Computed values

* orthorhombic BaAl₂Te₄ (Cccm): DFT (LDA) average electron effective mass 0.33 m_e
* monoclinic Sc₂InGa₂N₅ (C2/m): HISS average electron effective mass 0.55 m_e
* hexagonal La₂S₂HF (P-6m2): SCAN average electron effective mass 0.47 m_e
* cubic LiTaOsGe (F-43m): MS2 average electron effective mass 0.36 m_e
* tetragonal Al₂CS (I-42d): DFT (LDA) average electron effective mass 0.32 m_e
* Li4Sr3SnGeN6 (Cm): AM05 average electron effective mass 0.28 m_e
* hexagonal LuAuO₂ (P6₃/mmc): mBEEF average electron effective mass 0.61 m_e
* monoclinic Au₂Ga₂TeSe₃ (C2): DFT-r2SCAN average electron effective mass 0.07 m_e
* rhombohedral Nb₂Ru₃Sn₂ (R3m): DFT-HSE06 average electron effective mass 0.28 m_e
* rhombohedral LiScSe₂ (R-3m): AM05 average electron effective mass 0.54 m_e
* rhombohedral Ga₂AlB₂Sb₅ (R3m): DFT-HSE06 (remark: doubtful: the gap is so narrow that the bands may be inverted) average electron effective mass 0.19 m_e
* rhombohedral Sn₂Pb₃S₃Se₂ (R-3m): HISS (remark: doubtful) average electron effective mass 0.13 m_e
* tetragonal CsNaOsO₄ (I-4): DFT-r2SCAN average electron effective mass 4.32 m_e
* trigonal Ba₃Ga₂WO₉ (P-3m1): r2SCAN+D3(BJ) (remark: doubtful) average electron effective mass 1.59 m_e
* orthorhombic HfSnS₂Se₂ (Imm2): MS0 average electron effective mass 0.17 m_e
* tetragonal Al₄NPAs₂ (P-4m2): DFT-r2SCAN (remark: doubtful) average electron effective mass 0.22 m_e